Simulation summary

* Ti4CN3 (space group Cmmm): GGA-PBE enthalpy of formation -1.60 eV/atom
* Na2Te3 (space group Cmce): PBE+D3 (remark: doubtful: it relaxed to a cell whose proportions differ from the given one's by over 8%) enthalpy of formation -0.58 eV/atom
* WZ InP: GGA-PBE enthalpy of formation -0.25 eV/atom; vs lab value: InP (F-43m): formation enthalpy = -88.7 kJ/mol (298 K)
* MoN (space group I4/mmm): LDA (remark: doubtful: it includes the strain energy of another functional's geometry) enthalpy of formation -0.49 eV/atom; vs lab value: MoN (phase not stated): formation enthalpy = -70 kJ/mol